Computed values

Within PBE, a sheet of manganese sulfide is found to have a work function of 4.84 eV. Within rev-vdW-DF2, ZrTaTe4 [P-3m1] (-0.75% uniaxial strain along [11-20]) is found to have a volume of 27.9 Å³/atom. In experiments on SnS2 (P-3m1), the band gap is 2.31 eV. Within r2SCAN, tin disulfide [P6$_3$/mmc] (remark: doubtful: so small a gap may close between the k-points) is found to have a theoretical band gap of 0.05 eV. Within PBEsol, InGa$_2$AlSb$_4$ [R3m] is found to have a formation energy of -0.09 eV/atom.